{"formula": "CsCdInP2", "sg": "C2/m, #12", "case": "Si substitutional on P (3-fold site), 1 in 12", "xc": "r²SCAN", "substitution energy E_sub [eV]": 2.0}
{"formula": "double perovskite Ba2NiOsO6", "case": "Y substitutional on Ba, 1 in 8", "xc": "PBEsol", "substitution energy E_sub [eV]": -0.8}
{"formula": "chalcopyrite cadmium tin phosphide", "sg": "I-42d, #122", "case": "Hg substitutional on Cd, 1 in 8", "xc": "optB88-vdW", "remark": "doubtful: it includes the strain energy of another functional's geometry", "substitution energy E_sub [eV]": 0.7}
{"formula": "BaNbP2O8", "sg": "C2/m, #12", "case": "S substitutional on O (site 2 of 3), 1 in 24", "xc": "r²SCAN+D3(BJ)", "substitution energy E_sub [eV]": 2.8}
{"formula": "suredaite (PbSnS3)", "case": "Bi substitutional on Sn, 1 in 8", "xc": "optPBE-vdW", "remark": "doubtful: it includes the strain energy of another functional's geometry", "substitution energy E_sub [eV]": 1.1}
{"formula": "La4Ge2As", "sg": "I-42d, #122", "case": "Al substitutional on Ge, 1 in 8", "xc": "HSE06", "substitution energy E_sub [eV]": 1.6}
{"formula": "ordered HgSe0.5Te0.5", "sg": "P-4m2, #115", "case": "Br substitutional on Se, 1 in 8", "xc": "SG4", "remark": "doubtful: it includes the strain energy of another functional's geometry", "substitution energy E_sub [eV]": -0.1}
{"formula": "CsCl-type VRu", "case": "Al substitutional on vanadium, 1 in 16", "xc": "optB86b-vdW", "remark": "doubtful: it includes the strain energy of another functional's geometry", "substitution energy E_sub [eV]": -1.7}
{"formula": "Ba2Pt4Ga3Sb", "sg": "C222", "case": "Ag substituting for Pt (site 1 of 3), 1 in 12", "xc": "PBEsol", "substitution energy E_sub [eV]": 0.9}
{"formula": "ScZr2PdCu2Al3", "sg": "Amm2, #38", "case": "Au substitutional on Pd, 1 in 4", "xc": "HSE06", "remark": "doubtful: it includes the strain energy of another functional's geometry", "substitution energy E_sub [eV]": 0.8}
{"formula": "chalcopyrite CdGeAs2", "sg": "I-42d", "case": "Ru substituting for Cd, 1 in 10", "xc": "r²SCAN+D3(BJ)", "substitution energy E_sub [eV]": 1.5}
{"formula": "2H delafossite copper aluminum oxide", "case": "Se substitutional on O, 1 in 16", "xc": "HSE06", "remark": "doubtful: it includes the strain energy of another functional's geometry", "substitution energy E_sub [eV]": 5.7}